Calculated properties

Q: What does r2SCAN give for rhombohedral Mg3Au2Zn7 (R-3m, no. 166)?
A: The electronic density of states at the Fermi level N(EF) is 0.20 per eV per atom.

Q: What does r2SCAN give for rhombohedral LaNi2Pt (R-3m, no. 166)?
A: The lanthanum 5d occupation number per atom is 2.2, the EF-referenced center of mass of the occupied La 5d partial DOS is -2.93 eV, the lanthanum 4f occupation number per atom is 0.2, the EF-referenced center of mass of the occupied La 4f partial DOS is -2.06 eV, the nickel 3d occupation number per atom is 8.8 and the EF-referenced center of mass of the occupied Ni 3d partial DOS is -1.87 eV.

Task: estimate the r2SCAN result for tetragonal CaRhIn5 (P4/mmm, no. 123).
Answer: cell volume per atom 23.2 Å³ per atom

Q: What does HSE06 give for monoclinic TiSe3 (P21/m, no. 11)?
A: The calculated electronic band gap is 0.51 eV.

Q: What does r2SCAN give for cubic Sc12Ni6Te (Im-3, no. 204)?
A: The Vzz at the Sc nucleus is 2.90 ×10²¹ V/m², the ηQ(Sc) is 0.95, the abs(CQ) for Sc is 15.4 MHz, the Sc NQR frequency ν_NQR (highest line) is 2.99 MHz, the Vzz at the Ni nucleus is -8.71 ×10²¹ V/m² and the ηQ(Ni) is 0.98.

Task: estimate the HSE06 result for monoclinic C14H10BrN3 (Cc, no. 9).
Answer: calculated electronic band gap 2.55 eV

Q: What does r2SCAN give for tetragonal Ca2LaY (P4mm, no. 99)?
A: The C11 is 50.6 GPa, the C12 is 1.0 GPa, the C13 is 18.4 GPa, the C33 is 33.5 GPa, the C44 is 20.3 GPa and the C66 is 7.8 GPa.

Q: What does r2SCAN give for orthorhombic La2Co3 (Fdd2, no. 43)?
A: The intraband plasma frequency is 1.53 eV, the Fermi velocity vF (rms) is 2.08 ×10⁵ m/s, the ρλ is 50.2 ×10⁻¹⁶ Ω m², the lowest free-carrier plasma energy is 1.43 eV, the largest principal plasma frequency is 1.67 eV and the best-axis ρλ is 45.9 ×10⁻¹⁶ Ω m².

Task: estimate the r²SCAN+rVV10 result for Er2SiBr2 (P-3m1).
Answer: closest Er–Si contact distance 2.81 Å and closest Er–Br contact distance 2.91 Å

Task: estimate the r2SCAN result for tetragonal NbPd12Ga3 (P4/mmm, no. 123).
Answer: mean Bader atomic volume of niobium 12.4 Å^3, mean Bader atomic volume of palladium 15.7 Å^3 and mean Bader atomic volume of gallium 12.2 Å^3

Q: What does r²SCAN+rVV10 give for BaSbSe3 (P21/c)?
A: The Vzz at the Ba nucleus is -10.8 ×10²¹ V/m², the ηQ(Ba) is 0.21, the abs(CQ) for Ba is 61.6 MHz, the Ba NQR frequency ν_NQR (highest line) is 31.0 MHz, the Vzz at the Sb nucleus is 9.79 ×10²¹ V/m² and the ηQ(Sb) is 0.65.

Q: What does r2SCAN give for orthorhombic NbRhB3 (Cmcm, no. 63)?
A: The Vzz at the Nb nucleus is 4.29 ×10²¹ V/m², the ηQ(Nb) is 0.35, the abs(CQ) for Nb is 33.2 MHz, the Nb NQR frequency ν_NQR (highest line) is 5.48 MHz, the Vzz at the Rh nucleus is 4.31 ×10²¹ V/m² and the ηQ(Rh) is 0.05.